When Ba3SbO (space group Pm-3m) is calculated with r2SCAN+rVV10, the mean Bader charge on barium atoms is 1.16 e, the mean Bader charge on antimony atoms is -1.98 e and the mean Bader charge on oxygen atoms is -1.50 e.

We ran r2SCAN on Ir9CrNb2 (space group P4/mmm, tetragonal) and found that its mean Bader charge on niobium atoms is 1.67 e, its mean Bader charge on chromium atoms is 1.16 e and its mean Bader charge on iridium atoms is -0.50 e.

We ran r2SCAN+rVV10 on NiPSe3 (space group C2/m) and found that its mean Bader charge on nickel atoms is 0.68 e, its mean Bader charge on phosphorus atoms is 0.38 e and its mean Bader charge on selenium atoms is -0.35 e.

When Al2Cu5Sc (space group P4/mmm, tetragonal) is calculated with r2SCAN, the mean Bader charge on scandium atoms is 1.49 e, the mean Bader charge on copper atoms is -0.72 e and the mean Bader charge on aluminum atoms is 1.06 e.

When KBrF (space group I4/mmm, tetragonal) is calculated with r2SCAN+rVV10, the mean Bader charge on potassium atoms is 0.87 e, the mean Bader charge on bromine atoms is -0.07 e and the mean Bader charge on fluorine atoms is -0.81 e.

When RhCoLaGe2 (space group I-4m2, tetragonal) is calculated with r2SCAN, the mean Bader charge on lanthanum atoms is 1.57 e, the mean Bader charge on cobalt atoms is -0.10 e, the mean Bader charge on rhodium atoms is -0.80 e and the mean Bader charge on germanium atoms is -0.34 e.

We ran r2SCAN on Sn2AuMgBa (space group I-4m2, tetragonal) and found that its mean Bader charge on barium atoms is 1.27 e, its mean Bader charge on magnesium atoms is 1.50 e, its mean Bader charge on gold atoms is -1.03 e and its mean Bader charge on tin atoms is -0.87 e.

We ran r2SCAN+U on Fe3LaBa2O9 (space group P-3m1, trigonal) and found that its mean Bader charge on barium atoms is 1.57 e, its mean Bader charge on lanthanum atoms is 2.20 e, its mean Bader charge on iron atoms is 1.92 e and its mean Bader charge on oxygen atoms is -1.23 e.